DFT results

| compound | space group | system | functional | surface energy [J/m²] | experiment |
|---|---|---|---|---|---|
| cubic yttrium oxide | - | (201) facet, outermost layer O, subsurface Y, YO2, 2 O and O | DFT-r2SCAN | 1.91 | Y2O3 (cubic, Ia-3): mean surface energy = 1.66 J/m² (surface enthalpy) |
| O8Sc2V3 | P-1, no. 2 | (001) facet, outermost layer Sc, subsurface 2 O | r2SCAN+U | 1.71 | - |
| Pr3Sb5Ti | P63/mcm, no. 193 | (0001) facet, outermost layer a half layer of TiSb2, subsurface Pr3Sb3 | r2SCAN+rVV10 | 1.04 | - |
| CsCl-type GaRu | - | (100) facet, outermost layer a half layer of Ga, subsurface Ru | DFT-r2SCAN | 2.42 | - |
| Ge2SeTe | Pmc21, no. 26 | (010) facet, outermost layer GeTe, subsurface GeSe | r2SCAN+rVV10 | 0.30 | - |
| O3OsSr | Pnma, no. 62 | (100) facet, outermost layer 2 O, subsurface Sr | DFT-r2SCAN | 1.25 | - |
| triclinic potassium gadolinium molybdate | - | (01-1) facet, outermost layer O, subsurface O and 2 O | DFT-r2SCAN | 0.42 | - |
| CdMgO4Zn2 | I-42m, no. 121 | (001) facet, outermost layer a half layer of Zn, subsurface 2 O | DFT-r2SCAN | 1.66 | - |
| GeN2Sr2 | P42/mbc, no. 135 | (001) facet, outermost layer GeN2Sr2, subsurface GeN2Sr2 | DFT-r2SCAN | 0.52 | - |
| FeGeMn | P-3m1, no. 164 | (0001) facet, outermost layer a half layer of Mn, subsurface Ge | DFT-r2SCAN | 1.18 | - |
| Rb2Se5 | P212121 | (101) surface, ending in Se over Se, Se and RbSe | r2SCAN+rVV10 | 0.26 | - |
| cesium tellurate | Pnma, no. 62 | (101) facet, outermost layer 2 O, subsurface Cs | DFT-r2SCAN | 0.22 | - |
| zinc arsenate | P21/c, no. 14 | (011) facet, outermost layer O (out of AsO), subsurface Zn, O, As (out of AsO) and O | DFT-r2SCAN | 0.52 | - |
| AuPdZn2 | P4/mmm, no. 123 | (001) facet, outermost layer a half layer of Au, subsurface Zn | DFT-r2SCAN | 1.21 | - |
| alpha-zinc diphosphide | P43212, no. 96 | (103) facet, outermost layer P, subsurface Zn | DFT-r2SCAN | 0.88 | - |
| Ru2ScTi | Fm-3m, no. 225 | (100) facet, outermost layer a half layer of Ru, subsurface ScTi | DFT-r2SCAN | 2.53 | - |
| O5Sn2W | P21/c, no. 14 | (100) facet, outermost layer O, subsurface Sn | r2SCAN+rVV10 | 0.27 | - |
| Ba2Mn3O2Sb2 | I4/mmm, no. 139 | (103) facet, outermost layer a half layer of MnO, subsurface BaMn | DFT-r2SCAN | 0.70 | - |
| copper | - | (110) facet, outermost layer a half layer of Cu, subsurface Cu | DFT-r2SCAN | 1.86 | Cu (Fm-3m): mean surface energy = 1.7 J/m² (solid-vapor) |
| Ag3F2Se | Immm, no. 71 | (001) facet, outermost layer a half layer of AgSe, subsurface AgF | DFT-r2SCAN | 0.52 | - |
| LaFeRhGe2 | I-4m2 | (001) surface, ending in half a plane of La over Ge | DFT-r2SCAN | 1.28 | - |
| InPtSr | Pnma, no. 62 | (001) facet, outermost layer Sr, subsurface Pt | DFT-r2SCAN | 0.91 | - |
| rocksaline MgMoN2 | - | (10-10) facet, outermost layer Mo (out of MoN2), subsurface 2 N (out of MoN2) and 2 Mg | DFT-r2SCAN | 2.64 | - |
| SrCeI4 | C2/c | (110) surface, ending in SrI over I | DFT-r2SCAN | 0.20 | - |
| LaMo6Se8 | R-3, no. 148 | (10-11) facet, outermost layer a half layer of La, subsurface Se | DFT-r2SCAN | 0.53 | - |
| orthorhombic Nb2Ni4O9 | Pbcn, no. 60 | (001) facet, outermost layer a half layer of Ni, subsurface O, O, O, Nb, Ni, 3 O, Ni, Nb, O, O, O and 2 Ni | r2SCAN+U | 1.45 | - |
| Sr3CaGe2 | Ibam | (011) surface, ending in Ge over Sr | DFT-r2SCAN | 0.65 | - |
| Ag3CsSe2 | C2/m, no. 12 | (010) facet, outermost layer Ag3CsSe2, subsurface Ag3CsSe2 | r2SCAN+rVV10 | 0.53 | - |
| GeO4Ti | I-4m2, no. 119 | (112) facet, outermost layer 2 O, subsurface TiGe | DFT-r2SCAN | 1.07 | - |
| vanadium dioxide | Pca21, no. 29 | (110) facet, outermost layer O, subsurface V | r2SCAN+U | 1.04 | - |
| YbAg2 | I4/mmm | (001) surface, ending in Ag over Yb | DFT-r2SCAN | 1.05 | - |
| Au3Ga4Sr | P4/mmm, no. 123 | (001) facet, outermost layer a half layer of Sr, subsurface Au | DFT-r2SCAN | 1.02 | - |